| Crystal | System | Functional | Remark | Result |
|---|---|---|---|---|
| near-interface O vacancy in Al2O3/Al0.25Ga0.75N(0001) | 3.1 Å into amorphous Al2O3 from interface 1 (Ga face, (0001), of Al0.25Ga0.75N), site bonded to 3 Al | r2SCAN | one site in one model; a metastable level in HSE06; not converged with the cell's size; a lower structure may be missing; the same calculation in HSE06 missed its lab check | +2/+1 trap level above the Al0.25Ga0.75N valence band edge 2.80 eV |
| Ga_Si substitutional defect near the Si3N4/Al0.25Ga0.75N interface, polar-face model | 1.7 Å deep in a-Si3N4 beyond interface no. 1 (metal-polar Al0.25Ga0.75N(0001)), site bound to 4 N | r2SCAN | one site in one model; one charge is only metastable; the glass itself may hold the carrier; the same calculation in HSE06 missed its lab check | 0/-1 trap level above the Al0.25Ga0.75N valence band edge 0.48 eV |